MACE-MPA-0+D3(BJ) (machine-learned potential) run on ordered Cd0.5Zn0.5Se (I-42d), Se-site S, sublattice concentration 1/16 finished: substitution energy = -0.23 eV